Calculated properties

LAK with a full core hole on r2SCAN geometries run on amorphous In2O3, O atom (of those within 4 Å) whose 1s level changes most at an O vacancy (charge +2) (remark: such values missed their lab check; a learned potential made the glass; some sites aren't minima in HSE06; some sites include a lasting rearrangement of the glass) finished: centroid of the O K-edge absorption (over 528 to 548 eV, with 1 eV broadening, calibrated to ZnO's measured peak, mean over 29 sites) = 538.12 eV, centroid of the O K-edge absorption (over 528 to 548 eV, with 1 eV broadening, calibrated to ZnO's measured peak, lowest of 29 sites) = 537.75 eV, centroid of the O K-edge absorption (over 528 to 548 eV, with 1 eV broadening, calibrated to ZnO's measured peak, highest of 29 sites) = 538.66 eV, scatter (1σ) of the centroid of the O K-edge absorption (over 29 sites) = 0.23 eV, centroid of the O K-edge absorption (over 528 to 548 eV, with 1 eV broadening, calibrated to ZnO's measured peak, mean over the 17 sites where it's bonded to 3 In) = 538.17 eV, centroid of the O K-edge absorption (over 528 to 548 eV, with 1 eV broadening, calibrated to ZnO's measured peak, mean over the 11 sites where it's bonded to 4 In) = 538.06 eV